DFT results

With HSE06 hybrid DFT, we obtain for Zr$_2$TiGeO$_8$ [I-4] an a of 4.907 Å and a c of 10.49 Å.

With r2SCAN meta-GGA, we obtain for the point defect Nb$_{\mathrm{Mo}}$ (site 2 of 2) in Mo$_2$Ir$_5$Pt [Amm2] (1 out of 8) an a of 4.414 Å, a unit-cell edge length b of 5.533 Å, a c of 9.544 Å, an average distance from the impurity site to the 12 nearest atoms of 2.757 Å and an atomic volume change ΔΩ/Ω$_0$ of 0.393 %.

Calculations on the point defect Br$_{\mathrm{S}}$ (site 3 of 4) in TiSn$_3$S$_8$ [P-3m1] (1 out of 24) with r2SCAN+D3(BJ) yield an a of 3.617 Å, a c of 23.65 Å, an average distance from the impurity site to the 3 nearest atoms of 2.832 Å and an atomic volume change ΔΩ/Ω$_0$ of 1.296 %.

With r2SCAN+D3(BJ), we obtain for the point defect As$_{\mathrm{Se}}$ (site 3 of 5) in Hf$_2$Zr$_3$Se$_{10}$ [P-1] (1 out of 20) an a of 3.774 Å, a unit-cell edge length b of 8.924 Å, a c of 11.71 Å, an average distance from the impurity site to the 3 nearest atoms of 2.643 Å and an atomic volume change ΔΩ/Ω$_0$ of -1.571 %.

Calculations on Y$_3$In$_3$ZrTe$_8$ [R-3m] with r2SCAN meta-GGA yield an a of 8.667 Å and a c of 24.14 Å.

With r2SCAN+D3(BJ), we obtain for TiSnSe$_4$ [P-1] an a of 3.677 Å, a unit-cell edge length b of 6.551 Å and a c of 12.59 Å.

With r2SCAN meta-GGA, we obtain for Co$_2$Pd$_3$Ni$_3$ [Cm] an a of 10.98 Å, a unit-cell edge length b of 2.639 Å and a c of 8.718 Å.

Calculations on vanadium substituting for Ge in chalcopyrite cadmium germanium diarsenide (1 out of 8) with r2SCAN meta-GGA yield an a of 5.976 Å, a c of 11.31 Å, an average distance from the impurity site to the 4 nearest atoms of 2.399 Å and an atomic volume change ΔΩ/Ω$_0$ of -0.240 %.